formula & functional & remark & valence band lineup (film measured from the substrate) [eV] & conduction band lineup (film measured from the substrate) [eV] \\
\hline
F-43m BeS(110) on C2/m SrBi2O4(100) & r²SCAN+rVV10 with HSE06 band edges & - & 0.287 & 0.832 \\
ZnAl$_{2}$O$_{4}$(110) on GaAs(110) & r²SCAN+rVV10 with HSE06 band edges & - & -3.46 & 1.27 \\
MgTiO$_{3}$(01$\bar{1}$2) on SnSb$_{2}$Te$_{4}$(0001), coincidence cell 2 & r²SCAN+rVV10 with HSE06 band edges & - & -2.70 & 2.35 \\
BaO(100) on Ba$_{3}$As$_{2}$O$_{8}$(01$\bar{1}$2) & r²SCAN+rVV10 with HSE06 band edges & - & 2.65 & -0.391 \\
Fdd2 Au2O3(010) on P3221 SiO2(10-10) & r²SCAN+rVV10 with HSE06 band edges & - & 0.980 & -4.38 \\
PbTe(100) on BaS(100) & r²SCAN+rVV10 with HSE06 band edges & - & 1.83 & -0.851 \\
P21/m In6S7(001) on P63mc MgTe(10-10) & r²SCAN+rVV10 with HSE06 band edges & - & 0.326 & -2.08 \\
cubic HfO$_{2}$(110) on CaCd$_{2}$As$_{2}$(10$\bar{1}$1) & r²SCAN+rVV10 with HSE06 band edges & - & -3.95 & 0.578 \\
F-43m ZnSe(100) on Amm2 BaTiO3(100), fit 2 & r²SCAN+rVV10 with HSE06 band edges & - & 1.81 & 0.632 \\
AgYTe$_{2}$(100) on TiO$_{2}$(100) [P4$_{2}$/mnm] & r²SCAN+rVV10 with HSE06 band edges & - & 2.87 & 0.936 \\
P-3m1 Nd2O2Se(0001) on C2/m MgMoO4(110) & r²SCAN+rVV10 with HSE06 band edges & 4f levels left out & 2.67 & 0.539 \\
monoclinic ZrO$_{2}$(11$\bar{1}$) on Sr$_{4}$P$_{2}$O(001) & r²SCAN+rVV10 with HSE06 band edges & - & -3.35 & -0.0563 \\